Relaxed structures from a DFT study of CH3NCH adsorbed on Al-terminated D023-ZrAl3(110)

They can include metastable forms and reference structures, such as a clean host or a free molecule. Learned potentials proposed many of the starting structures, and made any amorphous part.

A slab (Al66C2H4NZr18), relaxed in rev-vdW-DF2 with the first 48 atoms held:
91
Lattice="12.1265 0 0 -0.2084 12.1247 0 0 0 25" pbc="T T F"
Al 6.063 0 6
Al 0.993 1.01 6
Al 8.05 2.021 6
Al 2.979 3.031 6
Al 10.036 4.042 6
Al 4.966 5.052 6
Al -0.104 6.062 6
Al 6.952 7.073 6
Al 1.882 8.083 6
Al 8.938 9.094 6
Al 3.869 10.104 6
Al 10.925 11.114 6
Al 3.529 0.505 7.417
Zr 10.662 1.439 7.417
Zr 5.437 2.602 7.417
Al 0.444 3.537 7.417
Al 7.502 4.546 7.417
Zr 2.508 5.481 7.417
Zr 9.41 6.644 7.417
Al 4.416 7.579 7.417
Al 11.474 8.588 7.417
Zr 6.481 9.523 7.417
Zr 1.256 10.685 7.417
Al 8.389 11.62 7.417
Al 6.063 0 8.834
Al 0.993 1.01 8.834
Al 8.05 2.021 8.834
Al 2.979 3.031 8.834
Al 10.036 4.042 8.834
Al 4.966 5.052 8.834
Al -0.104 6.062 8.834
Al 6.952 7.073 8.834
Al 1.882 8.083 8.834
Al 8.938 9.094 8.834
Al 3.869 10.104 8.834
Al 10.925 11.114 8.834
Zr 3.451 0.581 10.25
Al 10.584 1.516 10.25
Al 5.515 2.525 10.25
Zr 0.522 3.46 10.25
Zr 7.423 4.623 10.25
Al 2.43 5.558 10.25
Al 9.488 6.567 10.25
Zr 4.495 7.502 10.25
Zr 11.396 8.665 10.25
Al 6.403 9.599 10.25
Al 1.334 10.608 10.25
Zr 8.467 11.543 10.25
Al 8.049 2.02 11.592
Al 10.042 4.05 11.593
Al 12.013 6.056 11.592
Al 1.883 8.083 11.592
Al 3.879 10.11 11.589
Al 5.849 12.114 11.589
Al 1.007 1.024 11.716
Al 2.966 3.017 11.716
Al 4.973 5.061 11.733
Al 6.941 7.062 11.724
Al 8.949 9.105 11.725
Al 10.916 11.107 11.733
Zr 10.662 1.481 13.04
Zr 5.44 2.563 13.044
Zr 2.466 5.481 13.04
Zr 1.296 10.683 13.043
Al 7.504 4.456 13.226
Zr 9.355 6.698 13.196
Al 11.564 8.588 13.227
Zr 6.536 9.468 13.194
Al 4.373 7.531 13.288
Al 8.435 11.664 13.287
Al 3.474 0.559 13.408
Al 0.496 3.485 13.402
Al 6.061 0 14.251
Al 8.058 2.008 14.288
Al 10.046 4.044 14.268
Al 12.019 6.052 14.268
Al 1.895 8.075 14.288
Al 3.869 10.106 14.251
Al 1.013 1.032 14.544
Al 2.957 3.011 14.544
Al 6.738 6.782 14.503
Al 9.222 9.314 14.507
Al 4.887 4.988 14.568
Al 10.988 11.191 14.566
C 8.482 7.553 15.242
N 7.411 8.611 15.234
H 8.775 7.266 16.265
H 6.207 9.839 16.462
C 6.957 9.047 16.573
H 6.506 8.2 17.12
H 7.808 9.433 17.159

A slab (Al66C2H4NZr18), relaxed in rev-vdW-DF2 with the first 48 atoms held:
91
Lattice="12.1265 0 0 -0.2084 12.1247 0 0 0 25" pbc="T T F"
Al 6.063 0 6
Al 0.993 1.01 6
Al 8.05 2.021 6
Al 2.979 3.031 6
Al 10.036 4.042 6
Al 4.966 5.052 6
Al -0.104 6.062 6
Al 6.952 7.073 6
Al 1.882 8.083 6
Al 8.938 9.094 6
Al 3.869 10.104 6
Al 10.925 11.114 6
Al 3.529 0.505 7.417
Zr 10.662 1.439 7.417
Zr 5.437 2.602 7.417
Al 0.444 3.537 7.417
Al 7.502 4.546 7.417
Zr 2.508 5.481 7.417
Zr 9.41 6.644 7.417
Al 4.416 7.579 7.417
Al 11.474 8.588 7.417
Zr 6.481 9.523 7.417
Zr 1.256 10.685 7.417
Al 8.389 11.62 7.417
Al 6.063 0 8.834
Al 0.993 1.01 8.834
Al 8.05 2.021 8.834
Al 2.979 3.031 8.834
Al 10.036 4.042 8.834
Al 4.966 5.052 8.834
Al -0.104 6.062 8.834
Al 6.952 7.073 8.834
Al 1.882 8.083 8.834
Al 8.938 9.094 8.834
Al 3.869 10.104 8.834
Al 10.925 11.114 8.834
Zr 3.451 0.581 10.25
Al 10.584 1.516 10.25
Al 5.515 2.525 10.25
Zr 0.522 3.46 10.25
Zr 7.423 4.623 10.25
Al 2.43 5.558 10.25
Al 9.488 6.567 10.25
Zr 4.495 7.502 10.25
Zr 11.396 8.665 10.25
Al 6.403 9.599 10.25
Al 1.334 10.608 10.25
Zr 8.467 11.543 10.25
Al 6.062 -0.001 11.582
Al 8.046 2.023 11.585
Al 10.03 4.043 11.586
Al -0.105 6.061 11.582
Al 1.884 8.079 11.585
Al 3.87 10.098 11.586
Al 1.004 1.021 11.72
Al 2.965 3.017 11.725
Al 4.979 5.065 11.726
Al 6.945 7.066 11.705
Al 8.955 9.11 11.726
Al 10.914 11.103 11.719
Zr 10.646 1.454 13.048
Zr 5.439 2.586 13.046
Zr 2.492 5.482 13.046
Zr 9.423 6.639 13.046
Zr 6.476 9.535 13.046
Zr 1.271 10.67 13.048
Al 3.466 0.555 13.408
Al 0.496 3.475 13.408
Al 7.404 4.64 13.363
Al 4.513 7.482 13.364
Al 11.422 8.648 13.409
Al 8.451 11.569 13.409
Al 6.063 0 14.226
Al 8.04 2.035 14.238
Al 10.024 4.049 14.238
Al -0.104 6.062 14.227
Al 1.897 8.074 14.238
Al 3.876 10.092 14.238
Al 0.998 1.015 14.527
Al 2.946 2.997 14.535
Al 8.97 9.126 14.534
Al 10.918 11.107 14.527
Al 7.06 7.182 14.62
Al 4.851 4.934 14.656
C 5.564 5.653 16.384
N 6.479 6.585 16.387
H 5.23 5.308 17.383
C 7.024 7.136 17.629
H 8.114 6.984 17.652
H 6.834 8.219 17.666
H 6.565 6.651 18.502

A slab (Al66C2H4NZr18), relaxed in rev-vdW-DF2 with the first 48 atoms held:
91
Lattice="12.1265 0 0 -0.2084 12.1247 0 0 0 25" pbc="T T F"
Al 6.063 0 6
Al 0.993 1.01 6
Al 8.05 2.021 6
Al 2.979 3.031 6
Al 10.036 4.042 6
Al 4.966 5.052 6
Al -0.104 6.062 6
Al 6.952 7.073 6
Al 1.882 8.083 6
Al 8.938 9.094 6
Al 3.869 10.104 6
Al 10.925 11.114 6
Al 3.529 0.505 7.417
Zr 10.662 1.439 7.417
Zr 5.437 2.602 7.417
Al 0.444 3.537 7.417
Al 7.502 4.546 7.417
Zr 2.508 5.481 7.417
Zr 9.41 6.644 7.417
Al 4.416 7.579 7.417
Al 11.474 8.588 7.417
Zr 6.481 9.523 7.417
Zr 1.256 10.685 7.417
Al 8.389 11.62 7.417
Al 6.063 0 8.834
Al 0.993 1.01 8.834
Al 8.05 2.021 8.834
Al 2.979 3.031 8.834
Al 10.036 4.042 8.834
Al 4.966 5.052 8.834
Al -0.104 6.062 8.834
Al 6.952 7.073 8.834
Al 1.882 8.083 8.834
Al 8.938 9.094 8.834
Al 3.869 10.104 8.834
Al 10.925 11.114 8.834
Zr 3.451 0.581 10.25
Al 10.584 1.516 10.25
Al 5.515 2.525 10.25
Zr 0.522 3.46 10.25
Zr 7.423 4.623 10.25
Al 2.43 5.558 10.25
Al 9.488 6.567 10.25
Zr 4.495 7.502 10.25
Zr 11.396 8.665 10.25
Al 6.403 9.599 10.25
Al 1.334 10.608 10.25
Zr 8.467 11.543 10.25
Al 8.05 2.019 11.585
Al 10.047 4.039 11.588
Al -0.088 6.06 11.589
Al 1.882 8.073 11.568
Al 3.874 10.092 11.585
Al 5.857 12.123 11.585
Al 0.989 1.007 11.698
Al 6.953 7.073 11.707
Al 8.955 9.11 11.719
Al 10.904 11.096 11.718
Al 2.957 3.024 11.762
Al 4.972 5.074 11.755
Zr 10.636 1.439 13.04
Zr 9.437 6.635 13.041
Zr 6.483 9.55 13.041
Zr 1.26 10.658 13.027
Zr 5.446 2.6 13.056
Zr 2.544 5.462 13.23
Al 3.506 0.478 13.308
Al 0.492 3.441 13.328
Al 7.53 4.564 13.323
Al 4.507 7.552 13.305
Al 11.402 8.658 13.416
Al 8.457 11.553 13.411
Al 6.071 0.006 14.246
Al 8.044 2.012 14.248
Al 12.016 6.071 14.236
Al 1.872 8.116 14.202
Al 3.875 10.089 14.248
Al 10.065 4.037 14.253
Al 0.997 0.983 14.49
Al 6.956 7.056 14.505
Al 8.941 9.1 14.548
Al 10.919 11.108 14.546
Al 3.021 2.772 14.635
Al 5.172 4.997 14.64
C 2.581 4.43 15.584
N 3.55 5.393 15.616
H 1.726 4.594 16.259
H 4.102 7.291 16.387
C 3.455 6.44 16.643
H 2.413 6.789 16.749
H 3.786 6.02 17.607

A slab (Al66C2H4NZr18), relaxed in rev-vdW-DF2 with the first 48 atoms held:
91
Lattice="12.1265 0 0 -0.2084 12.1247 0 0 0 25" pbc="T T F"
Al 6.063 0 6
Al 0.993 1.01 6
Al 8.05 2.021 6
Al 2.979 3.031 6
Al 10.036 4.042 6
Al 4.966 5.052 6
Al -0.104 6.062 6
Al 6.952 7.073 6
Al 1.882 8.083 6
Al 8.938 9.094 6
Al 3.869 10.104 6
Al 10.925 11.114 6
Al 3.529 0.505 7.417
Zr 10.662 1.439 7.417
Zr 5.437 2.602 7.417
Al 0.444 3.537 7.417
Al 7.502 4.546 7.417
Zr 2.508 5.481 7.417
Zr 9.41 6.644 7.417
Al 4.416 7.579 7.417
Al 11.474 8.588 7.417
Zr 6.481 9.523 7.417
Zr 1.256 10.685 7.417
Al 8.389 11.62 7.417
Al 6.063 0 8.834
Al 0.993 1.01 8.834
Al 8.05 2.021 8.834
Al 2.979 3.031 8.834
Al 10.036 4.042 8.834
Al 4.966 5.052 8.834
Al -0.104 6.062 8.834
Al 6.952 7.073 8.834
Al 1.882 8.083 8.834
Al 8.938 9.094 8.834
Al 3.869 10.104 8.834
Al 10.925 11.114 8.834
Zr 3.451 0.581 10.25
Al 10.584 1.516 10.25
Al 5.515 2.525 10.25
Zr 0.522 3.46 10.25
Zr 7.423 4.623 10.25
Al 2.43 5.558 10.25
Al 9.488 6.567 10.25
Zr 4.495 7.502 10.25
Zr 11.396 8.665 10.25
Al 6.403 9.599 10.25
Al 1.334 10.608 10.25
Zr 8.467 11.543 10.25
Al 6.064 0.001 11.579
Al 8.048 2.021 11.58
Al 10.044 4.041 11.581
Al -0.089 6.081 11.624
Al 1.874 8.072 11.636
Al 3.875 10.102 11.572
Al 1.008 1.034 11.714
Al 2.966 3.037 11.725
Al 4.956 5.07 11.738
Al 6.928 7.056 11.715
Al 8.959 9.102 11.714
Al 10.913 11.093 11.713
Zr 10.648 1.417 13.039
Zr 5.449 2.587 13.039
Zr 9.389 6.623 13.046
Zr 6.5 9.533 13.039
Zr 1.274 10.703 13.034
Zr 2.454 5.519 13.166
Al 0.487 3.43 13.329
Al 4.505 7.543 13.328
Al 11.474 8.587 13.343
Al 3.475 0.574 13.387
Al 7.42 4.6 13.401
Al 8.471 11.538 13.428
Al 6.079 0.004 14.23
Al 8.042 2.003 14.23
Al 9.977 3.977 14.223
Al 3.933 10.161 14.215
Al 11.816 5.936 14.29
Al 1.988 8.315 14.312
Al 1.01 1.016 14.534
Al 2.978 2.985 14.517
Al 4.984 5.061 14.549
Al 6.929 7.055 14.544
Al 8.989 9.082 14.543
Al 10.938 11.062 14.539
N 1.091 5.876 15.601
C 2.071 6.796 15.55
H 2.859 6.687 16.316
H 0.521 4.009 16.432
C 1.075 4.917 16.713
H 2.102 4.641 17.003
H 0.571 5.385 17.574

A slab (Al66C2H4NZr18), relaxed in rev-vdW-DF2 with the first 48 atoms held:
91
Lattice="12.1265 0 0 -0.2084 12.1247 0 0 0 25" pbc="T T F"
Al 6.063 0 6
Al 0.993 1.01 6
Al 8.05 2.021 6
Al 2.979 3.031 6
Al 10.036 4.042 6
Al 4.966 5.052 6
Al -0.104 6.062 6
Al 6.952 7.073 6
Al 1.882 8.083 6
Al 8.938 9.094 6
Al 3.869 10.104 6
Al 10.925 11.114 6
Al 3.529 0.505 7.417
Zr 10.662 1.439 7.417
Zr 5.437 2.602 7.417
Al 0.444 3.537 7.417
Al 7.502 4.546 7.417
Zr 2.508 5.481 7.417
Zr 9.41 6.644 7.417
Al 4.416 7.579 7.417
Al 11.474 8.588 7.417
Zr 6.481 9.523 7.417
Zr 1.256 10.685 7.417
Al 8.389 11.62 7.417
Al 6.063 0 8.834
Al 0.993 1.01 8.834
Al 8.05 2.021 8.834
Al 2.979 3.031 8.834
Al 10.036 4.042 8.834
Al 4.966 5.052 8.834
Al -0.104 6.062 8.834
Al 6.952 7.073 8.834
Al 1.882 8.083 8.834
Al 8.938 9.094 8.834
Al 3.869 10.104 8.834
Al 10.925 11.114 8.834
Zr 3.451 0.581 10.25
Al 10.584 1.516 10.25
Al 5.515 2.525 10.25
Zr 0.522 3.46 10.25
Zr 7.423 4.623 10.25
Al 2.43 5.558 10.25
Al 9.488 6.567 10.25
Zr 4.495 7.502 10.25
Zr 11.396 8.665 10.25
Al 6.403 9.599 10.25
Al 1.334 10.608 10.25
Zr 8.467 11.543 10.25
Al 8.05 2.013 11.581
Al 10.036 4.043 11.58
Al 12.021 6.061 11.579
Al 1.884 8.077 11.572
Al 3.88 10.112 11.636
Al 5.836 12.109 11.624
Al 1.014 1.022 11.713
Al 2.972 3.011 11.714
Al 4.982 5.076 11.715
Al 6.934 7.082 11.738
Al 8.933 9.106 11.726
Al 10.901 11.099 11.714
Zr 10.684 1.453 13.039
Zr 5.457 2.623 13.046
Zr 2.498 5.461 13.039
Zr 9.425 6.632 13.039
Zr 1.238 10.667 13.034
Zr 6.441 9.576 13.166
Al 3.529 0.504 13.343
Al 4.453 7.491 13.327
Al 8.496 11.578 13.33
Al 0.527 3.457 13.428
Al 7.446 4.626 13.401
Al 11.403 8.64 13.387
Al 8.113 2.08 14.223
Al 10.054 4.049 14.23
Al 12.018 6.046 14.23
Al 1.826 8.018 14.215
Al 6.185 0.208 14.291
Al 3.638 9.994 14.312
Al 1.045 0.998 14.54
Al 2.992 2.98 14.543
Al 4.983 5.075 14.544
Al 6.944 7.054 14.548
Al 8.984 9.095 14.517
Al 10.919 11.098 14.535
C 5.157 9.936 15.551
N 6.06 10.931 15.603
H 5.279 9.15 16.316
H 7.913 11.538 16.438
C 7.018 10.963 16.716
H 7.316 9.94 17.001
H 6.537 11.451 17.58
